DFT results

[rSCAN] Br3CsK2 [P-3m1]: computed band gap = 4.73 eV
[HSE03+SOC] Ba2Ni2SnSbGe4 [Amm2]: computed band gap = 0.00 eV
[HISS+SOC] Cu2STe2Ti [C2/m]: computed band gap = 0.75 eV
[HSE06] Be2Cd2STe3 [P3m1]: computed band gap = 1.22 eV